Simulation summary

DFT-r2SCAN gives a selenium-for-tellurium substitution (site 2 of 4) in SnPb₅Te₆ (space group P2/m) (1 in every 12 substituted) (remark: doubtful: the cells may differ in a second way, such as a distortion that only some of them made, so their differences needn't come from the stated change) a unit-cell parameter a of 7.936 Å, a lattice parameter b of 4.572 Å, a c-axis lattice parameter of 11.34 Å, an average of the 6 shortest interatomic distances from the doping site of 3.165 Å and a volume change per atom of -0.491 %.
DFT-r2SCAN predicts that Re substituting for Si in MgCu2SiSe4 (space group Pmn21) (1 in 4) has a substitution energy of 2.8 eV.
r²SCAN-L predicts that the (101) facet of Ir₄Sc₅Mg (space group P4/mmm) (thickness t = 12.3 Å) has an electronic density of states near the Fermi level (within about 0.2 eV) of 0.555 states/eV per atom.
DFT-PBEsol predicts that Zn₄CdMgO₆ (space group C2/m) has a heat of formation of -1.5 eV/atom.
DFT-r2SCAN gives the (010) facet of FrSeO₂F (space group P2₁/m) (thickness t = 9.9 Å) an electron affinity of 2.9 eV.
DFT-PBEsol gives the neutral nitrogen vacancy (site 2 of 7) in InSc₅YN₇ (space group R3m) (42-site supercell, all Δμ = 0 relative to the elemental phases) a formation enthalpy of 3.6 eV.
vdW-DF2 predicts that Al₂Cu₂Ca (space group I4/mmm) has an electronic density of states near the Fermi level (within about 0.4 eV) of 0.477 states/eV per atom.
DFT-r2SCAN gives Ba2Sr3Ta4O15 (space group P3m1) a volume of 14 Å3/atom.